First-principles data

monoclinic TiAu4 (No. 12); r2SCAN; D_calc: 16.15 g/cm3; average nearest-neighbour interatomic distance: 2.800 Å; cell length a: 7.531 Å; lattice parameter b: 4.914 Å; unit-cell parameter c: 4.932 Å; angle β between the conventional lattice vectors a and c: 109.6 degrees
Ti2SiBiTe2 (P-4m2); r2SCAN+D3(BJ); D_calc: 7.700 g/cm3; average nearest-neighbour interatomic distance: 2.873 Å; cell length a: 3.943 Å; unit-cell parameter c: 8.157 Å; average of the 8 shortest interatomic distances from the Bi site: 2.831 Å
tetragonal TiIrO4 (No. 113); r2SCAN; D_calc: 7.964 g/cm3; average nearest-neighbour interatomic distance: 1.939 Å
InAlS2 (Ima2); r2SCAN+rVV10; D_calc: 3.654 g/cm3; average nearest-neighbour interatomic distance: 2.388 Å; cell length a: 6.822 Å; lattice parameter b: 9.053 Å; unit-cell parameter c: 6.061 Å; minimum nearest-neighbour distance for In: 2.852 Å